- gaseous Nb(O)Me3⁻, doublet, anion of: trimethyloxoniobium: ωB97X-D3(BJ) widest angle at niobium between Nb–C and Nb–O bonds 118 deg